{"formula": "Cd7HgSe8", "sg": "P3m1", "xc": "DFT (PBEsol)", "modulus of rigidity (Hill average) [GPa]": 14.81, "VRH-averaged elastic modulus E [GPa]": 40.56, "elastic stiffness c11 [GPa]": 72.81, "elastic stiffness c12 [GPa]": 44.51, "elastic stiffness c13 [GPa]": 37.30}
{"formula": "CsRbKSb (cesium rubidium potassium antimonide)", "sg": "F-43m", "xc": "DFT (PBEsol)", "modulus of rigidity (Hill average) [GPa]": 8.11, "VRH-averaged elastic modulus E [GPa]": 20.25, "elastic stiffness c11 [GPa]": 19.86, "elastic stiffness c12 [GPa]": 10.22, "elastic stiffness c44 [GPa]": 11.49}
{"formula": "Zr6GaSb", "sg": "Pm-3", "xc": "PET-OMat-S (machine-learned potential)", "modulus of rigidity (Hill average) [GPa]": 36.42, "VRH-averaged elastic modulus E [GPa]": 96.90, "elastic stiffness c11 [GPa]": 168.9, "elastic stiffness c12 [GPa]": 58.30, "elastic stiffness c44 [GPa]": 27.37, "Poisson's ratio (Voigt–Reuss–Hill average)": 0.330}
{"formula": "SrPt3Ga4 intermetallic", "sg": "P4/mmm", "xc": "PET-OMAD-S (machine-learned potential)", "modulus of rigidity (Hill average) [GPa]": 20.83, "VRH-averaged elastic modulus E [GPa]": 58.54, "elastic stiffness c11 [GPa]": 132.4, "elastic stiffness c12 [GPa]": 78.44, "elastic stiffness c13 [GPa]": 94.07, "elastic stiffness c33 [GPa]": 131.5}
{"formula": "Ti3SnO8 (titanium tin oxide)", "sg": "C222", "xc": "DFT (PBEsol)", "modulus of rigidity (Hill average) [GPa]": 49.29, "VRH-averaged elastic modulus E [GPa]": 135.7, "largest normal-mode wavenumber at the simulation cell's Brillouin-zone center [cm^-1]": 795.8, "formation energy referenced to the I41/amd phases of TiO2 and SnO2 [meV per atom]": 21.82, "Poisson's ratio (Voigt–Reuss–Hill average)": 0.376, "polycrystalline longitudinal sound velocity [km/s]": 7.448}
{"formula": "MgCd2HgSe4 (magnesium cadmium mercury selenide)", "sg": "P3m1", "xc": "DFT (PBEsol)", "modulus of rigidity (Hill average) [GPa]": 14.49, "VRH-averaged elastic modulus E [GPa]": 39.68, "elastic stiffness c11 [GPa]": 71.40, "elastic stiffness c12 [GPa]": 43.66, "elastic stiffness c13 [GPa]": 36.29}
{"formula": "Cs3TaO8", "sg": "I-42m", "xc": "PET-OMAD-S (machine-learned potential)", "modulus of rigidity (Hill average) [GPa]": 11.05, "VRH-averaged elastic modulus E [GPa]": 29.54, "elastic stiffness c11 [GPa]": 64.57, "elastic stiffness c12 [GPa]": 22.31, "elastic stiffness c13 [GPa]": 16.99, "elastic stiffness c33 [GPa]": 38.70}
{"formula": "Cs3RbLi2P2 (cesium rubidium lithium phosphide)", "sg": "Pm", "xc": "PET-MAD-S 1.6 (machine-learned potential)", "modulus of rigidity (Hill average) [GPa]": 6.37, "VRH-averaged elastic modulus E [GPa]": 16.95, "Poisson's ratio (Voigt–Reuss–Hill average)": 0.331, "polycrystalline longitudinal sound velocity [km/s]": 2.726, "S-wave velocity of the polycrystalline material [km/s]": 1.369, "elastic Debye temperature θ_D [K]": 140.8}
{"formula": "Ti3Co6Ni2Pt intermetallic", "sg": "C2/m", "xc": "EAM (force field)", "modulus of rigidity (Hill average) [GPa]": 54.09, "VRH-averaged elastic modulus E [GPa]": 145.6, "largest normal-mode wavenumber at the simulation cell's Brillouin-zone center [cm^-1]": 327.1, "formation energy referenced to the P4/mmm phases of TiCo2Pt and TiCo2Ni [meV per atom]": -0.273, "Poisson's ratio (Voigt–Reuss–Hill average)": 0.346, "polycrystalline longitudinal sound velocity [km/s]": 5.118}
{"formula": "RbSc2Cl7 (rubidium scandium chloride)", "sg": "Cmmm", "xc": "DFT (PBEsol)", "modulus of rigidity (Hill average) [GPa]": 20.03, "VRH-averaged elastic modulus E [GPa]": 51.54, "Poisson's ratio (Voigt–Reuss–Hill average)": 0.286, "polycrystalline longitudinal sound velocity [km/s]": 4.942, "S-wave velocity of the polycrystalline material [km/s]": 2.703}
{"formula": "BaZnGa2Ge (barium zinc gallium germanide)", "sg": "I-4m2", "xc": "SevenNet-0 (machine-learned potential)", "modulus of rigidity (Hill average) [GPa]": 8.77, "VRH-averaged elastic modulus E [GPa]": 24.65, "elastic stiffness c11 [GPa]": 53.75, "elastic stiffness c12 [GPa]": 38.91, "elastic stiffness c13 [GPa]": 36.35, "elastic stiffness c33 [GPa]": 58.49}
{"formula": "Cd3Hg2Zn3S8 (cadmium mercury zinc sulfide)", "sg": "P3m1", "xc": "Stillinger-Weber (force field)", "modulus of rigidity (Hill average) [GPa]": 34.58, "VRH-averaged elastic modulus E [GPa]": 90.39, "elastic stiffness c11 [GPa]": 129.8, "elastic stiffness c12 [GPa]": 54.12, "elastic stiffness c13 [GPa]": 50.94, "elastic stiffness c33 [GPa]": 130.6}